non-crystalline InGaZnO<sub>4</sub>, nearest metal to an H on metal at an O vacancy holding one H (charge +1) by HSE06 ΔSCF on r2SCAN geometries (remark: not checked against measurements; a learned potential made the glass; without the cell's charged background, about 0.2 eV higher per unit of positive charge; some sites aren't minima in HSE06; some sites include a lasting rearrangement of the glass) => core-level In 3d binding-energy shift (relative to its element's mean in the defect-free film, mean over 9 sites where that is In) 0.19 eV, core-level In 3d binding-energy shift (relative to its element's mean in the defect-free film, lowest of 9 sites where that is In) -0.11 eV, core-level In 3d binding-energy shift (relative to its element's mean in the defect-free film, highest of 9 sites where that is In) 0.74 eV, core-level In 3d binding-energy shift (relative to its element's mean in the defect-free film, mean over the 4 sites where it's bonded to 4 O and 1 H) 0.38 eV, core-level In 3d binding-energy shift (relative to its element's mean in the defect-free film, mean over the 4 sites where it's bonded to 5 O and 1 H) 0.02 eV, core-level Zn 2p binding-energy shift (relative to its element's mean in the defect-free film, mean over 17 sites where that is Zn) 0.36 eV